Simulation summary

| Formula | Space group | Case | Functional | Remark | Result |
|---|---|---|---|---|---|
| cleavage of adsorbed CH₃CH₂CHC into adsorbed CH₃CHCHC and one H adatom on the Si-terminated (021) face of TiSi₂ in the C49 structure (lattice constants ordered a < c < b) | - | - | harmonic transition-state theory on optB88-vdW//rev-vdW-DF2 | the same calculation in rev-vdW-DF2 missed its lab check on barriers | 200 °C forward rate constant, log10(k/s⁻¹) 5.2; 300 °C forward rate constant, log10(k/s⁻¹) 6.5; 400 °C forward rate constant, log10(k/s⁻¹) 7.5; log10 k_b (s⁻¹ per site, unit coverages) at 300 °C 4.5 |
| polar orthorhombic (Pca21) ZrO2 with Mg on 3.12% of the cation sites and compensating vacancies on 1.56% of the O sites | - | clamped to the polar phase's (111) plane at +2% biaxial strain, in its own lowest orientation, one quasi-random Zr31MgO63 cell | r2SCAN meta-GGA | not checked against measurements | total energy relative to the ferroelectric orthorhombic (Pca2_1) film 0.0 meV per formula unit |
| gas-phase dissociative electron attachment e⁻ + Si2Me6 → SiMe2(SiMe3) + CH3⁻ | - | - | B2GP-PLYP-D3(BJ)//ωB97X-D3(BJ) | not checked against measurements | thermochemical onset at 0 K 3.70 eV |
| wurtzite aluminum nitride | P6₃mc | Ru_Al | HSE06 hybrid DFT | a charge may not be stable | minimum stable charge state -3 e |
| BF₂-OSi(OH)₃ + HF reaction in water (B–O cleavage, borosilicate glass cluster model) | - | 3 additional explicit water molecules, 1 M etchant, associative mechanism | B3LYP-D4/C-PCM | this method missed its lab check; rough, as its top isn't a saddle | ΔG at 25 °C from the lower to the upper of the two points defining the ωB97M-V barrier 96.3 kJ mol⁻¹ |
| Mo₃B₂ | P4/mbm | structure optimized with r2SCAN | r2SCAN + spin-orbit coupling | - | v_F (Fermi-surface average) 5.97 ×10⁵ m/s |
| wurtzite zinc oxide | P6₃mc | C_O, charge 0, spin 1, about C1 symmetry, nucleus: O with 4 Zn at 1.98 to 2.01 Å, 3.15 Å from the atom with the most spin | HSE06 hybrid DFT | - | ¹⁷O isotropic hyperfine coupling constant -12.5 MHz; b(¹⁷O) in A∥ = a + 2b -3.99 MHz; local spin population from Voronoi analysis 0.047 electrons; s-projected spin magnetization within the atom's PAW sphere 0.003 electrons; site-projected net spin of p character (PAW sphere) 0.040 electrons |
| bare monoclinic HfO2(-111) | - | ordered monolayer of the thiol C11H25NS (R-SH → RS* + H*, R = 11-aminoundecyl, H* on a surface anion) | r2SCAN+rVV10 on rev-vdW-DF2 geometries | not checked against measurements; a small difference, which magnifies errors; at one density or more, protons moved, so the layer isn't quite the equation's product | ΔE per added molecule (2.29 → 4.58 molecules/nm², ΔE < 0 favorable) -1.9 eV |